Q: What does r2SCAN give for the (001) surface of Ca₆Pt₅ (space group Immm, orthorhombic)?
A: The specific surface energy is 0.78 J/m2.

Task: estimate the r2SCAN result for the (001) surface of La₂ZnO₄ (space group Cmce, orthorhombic).
Answer: specific surface energy 0.99 J/m2

Q: What does r2SCAN+rVV10 give for the (10-10) surface of PtBrCl (space group R-3m)?
A: The specific surface energy is 0.17 J/m2.

Task: estimate the r2SCAN+rVV10 result for the (100) surface of Eu₃InO (space group Pm3̄m, cubic).
Answer: specific surface energy 0.83 J/m2

Task: estimate the r2SCAN result for the (10-10) surface of Ti3SnN2 (space group P63/mmc).
Answer: specific surface energy 1.36 J/m2

Q: What does r2SCAN give for the (101) surface of YIrSi₃ (space group I4mm, tetragonal)?
A: The specific surface energy is 1.38 J/m2.

Q: What does r2SCAN give for the (100) surface of Ti4Ge3Si (space group P21/m)?
A: The specific surface energy is 1.49 J/m2.

Task: estimate the r2SCAN+U+rVV10 result for the (101) surface of LaNi4(AsO3)(AsO5)(AsO4) (space group P1).
Answer: specific surface energy 0.95 J/m2

Q: What does r2SCAN give for the (213̄0) surface of Ta₂AuAl₃ (space group P6₃/mmc, hexagonal)?
A: The specific surface energy is 2.01 J/m2.

Q: What does r2SCAN give for the (111) surface of SmZrPt₆ (space group Fm3̄m, cubic)?
A: The specific surface energy is 1.80 J/m2.

Task: estimate the r2SCAN result for the (001) surface of CaY₂Te₄ (space group P2/m, monoclinic).
Answer: specific surface energy 0.42 J/m2

Task: estimate the r2SCAN result for the (111) surface of ε-FeSi (space group P213) (no spin) (remark: may be polar).
Answer: specific surface energy 2.88 J/m2

Task: estimate the r2SCAN result for the (0001) surface of Ti3C2Sb (space group P63/mmc).
Answer: specific surface energy 0.90 J/m2

Task: estimate the r2SCAN+rVV10 result for the (121) surface of ZnInAlS₄ (space group I4̄, tetragonal) (remark: may be polar).
Answer: specific surface energy 0.78 J/m2

Q: What does r2SCAN+rVV10 give for the (001) surface of AgAlSiSe₄ (space group I4̄, tetragonal)?
A: The specific surface energy is 0.69 J/m2.

Q: What does r2SCAN+rVV10 give for the (120) surface of Pb₆O(BO₃)₃Br (space group Pbcm, orthorhombic)?
A: The specific surface energy is 0.48 J/m2.

Task: estimate the r2SCAN result for the (102) surface of La₃IrSn (space group Pnma, orthorhombic) (remark: perhaps lowered by a distortion).
Answer: specific surface energy 0.83 J/m2

Task: estimate the r2SCAN result for the (101̄1) surface of Fe₃GaSn₂ (space group P6/mmm, hexagonal).
Answer: specific surface energy 1.34 J/m2

Task: estimate the r2SCAN result for the (701) surface of LaPt₂Zn₄ (space group P4₂/mnm, tetragonal).
Answer: specific surface energy 1.26 J/m2

Q: What does r2SCAN give for the (010) surface of NiPd2Te2 (space group Ibam) (no spin)?
A: The specific surface energy is 0.19 J/m2.

Task: estimate the r2SCAN result for the (001) surface of Ti₂VPd (space group P4/mmm, tetragonal).
Answer: specific surface energy 1.85 J/m2

Q: What does r2SCAN give for the (331) surface of Zr₆Cu₇Zn₁₆ (space group Fm3̄m, cubic)?
A: The specific surface energy is 1.74 J/m2.

Q: What does r2SCAN give for the (112) surface of In₂SbAs (space group P4̄m2, tetragonal)?
A: The specific surface energy is 0.59 J/m2.

Task: estimate the r2SCAN result for the (111) surface of A15 W₃Si (space group Pm3̄n, cubic).
Answer: specific surface energy 3.01 J/m2